Calculations on a half-Heusler LiZnN(110)/cubic CdSe(110) junction with r²SCAN+rVV10 yield a W_sep of 0.930 J/m², a shortest interatomic distance across the interface of 2.22 Å and a dipole potential step across the interface of -1.15 eV.

Calculations on I41/amd WB(001) on P41212 TeO2(101) with r²SCAN+rVV10 yield a shortest interatomic distance across the interface of 1.43 Å and a dipole potential step across the interface of 0.0961 eV.

With r²SCAN+rVV10, we obtain for a cubic ScN(100)/scheelite-type ZrGeO4(001) junction a W_sep of 1.07 J/m², a shortest interatomic distance across the interface of 1.97 Å and a dipole potential step across the interface of -1.16 eV.

With r2SCAN, we obtain for kappa-Hf9W4B an energy released on reaction with solid magnesium of 0.04 eV per Mg atom and a first-stage gravimetric Mg uptake capacity of 6.7 %.

With r²SCAN+rVV10, we obtain for a cubic Xe(111)/orthorhombic La3TaO7(110) junction a W_sep of 0.201 J/m², a shortest interatomic distance across the interface of 3.34 Å and a dipole potential step across the interface of -0.289 eV.

Calculations on a cubic Rb2S(110)/rhombohedral RbLaS2(10-14) junction with r²SCAN+rVV10 yield a W_sep of 0.438 J/m², a shortest interatomic distance across the interface of 2.94 Å and a dipole potential step across the interface of -0.856 eV.

Calculations on P4/nmm ZrSiS(001) on Fd-3m Lu2Ti2O7(100) with r²SCAN+rVV10 (remark: this method failed a lab check: work of separation) yield a W_sep of 1.09 J/m².

Calculations on a cubic GeTe(100)/rhombohedral SrNiF6(11-20) junction with r²SCAN+rVV10 yield a W_sep of 1.21 J/m², a shortest interatomic distance across the interface of 1.81 Å and a dipole potential step across the interface of -2.83 eV.

With r²SCAN+rVV10, we obtain for a cubic MgAu(110)/hexagonal Ru(0001) junction, lattice match 2 a W_sep of 3.06 J/m², a shortest interatomic distance across the interface of 2.64 Å and a Φ(film) − Φ(substrate) of -0.973 eV.

Calculations on W(110) on Al-ended Ti3AlC2(0001) (312 MAX structure) with r²SCAN+rVV10 yield a W_sep of 4.32 J/m², a work of adhesion (lesser of the work of separation and twice the metal surface energy) of 4.32 J/m², an equilibrium contact angle of 84.0 ° and an equilibrium interface separation d_eq of 2.20 Å.

With r²SCAN+rVV10, we obtain for NaPd4Zn8 in I4/mmm (partner: Mg(0001), face: (1 1 0)) a work of adhesion to Mg(0001) (r2SCAN+rVV10) of 1.82 J/m².

Calculations on Sc2ZrTe4 in C2/m (partner: MgO(001), face: (1 0 0)) with r²SCAN+rVV10 yield a work of adhesion to the MgO(001) surface from r2SCAN with the rVV10 van der Waals correction of 0.21 J/m² and a wetting ratio W_ad/2γ with MgO(001) (r²SCAN+rVV10) of 0.10.

Calculations on P-62m SrAs(10-10) on Pn-3m Cu2O(110) with r²SCAN+rVV10 with HSE06 band edges yield a barrier height for holes going from the film to the substrate of 1.20 eV and a barrier height for electrons going from the substrate to the film of -0.181 eV.

Calculations on a C49-TiSi2/BP(110) Schottky contact with r2SCAN yield an interface energy per unit area of 1.73 J/m².

With r²SCAN+rVV10, we obtain for monolayer BiOI on RhTe2 an ideal work of separation (unrelaxed) of 0.239 J/m², an interfacial separation d_int of 3.60 Å, a WF of the contact of 5.19 eV and a vacuum level shift on adding the 2D layer of -0.225 eV.

With r²SCAN+rVV10, we obtain for a cubic VN(100)/orthorhombic ScAlN2(100) [wurtzite (11-20)] junction (remark: this method failed a lab check: work of separation) a W_sep of 1.79 J/m².